First-principles data

compound  space group  case  theory  remark  result
gallium nitride  -  arsenic–arsenic defect pair (As_N–As_N), charge +2, atom: As with 4 Ga at 2.31 to 2.49 Å and 1 As at 2.55 Å, part of the defect  r²SCAN ΔSCF  such values missed their lab check  initial-state component of the As 3d XPS chemical shift, referenced to arsenic substituting for gallium in the +2 charge state -2.91 eV
alpha-quartz silica  -  arsenic-on-oxygen substitution (As_O), charge +1, atom: As with 2 Si at 2.32 to 2.34 Å and 4 O at 2.64 to 2.96 Å, part of the defect  r²SCAN ΔSCF  such values missed their lab check; the ground state's spin is unsure  initial-state component of the As 3d XPS chemical shift, referenced to arsenic substituting for silicon in the +1 charge state -3.13 eV
zinc-blende GaAs  F-43m  As on Ga's site next to a vacancy of Ga, charge -1, atom: As with 4 As at 2.49 to 2.51 Å, part of the defect  r²SCAN ΔSCF  such values missed their lab check; one k-point can split like atoms by about 0.3 eV  As 3d BE shift due to initial-state effects, relative to the perfect lattice 1.78 eV
zinc-blende AlAs  F-43m  As on Al's site, charge 0, atom: As with 4 As at 2.59 to 2.61 Å, part of the defect  r²SCAN ΔSCF  such values missed their lab check  As 3d BE shift due to initial-state effects, relative to the perfect lattice 1.36 eV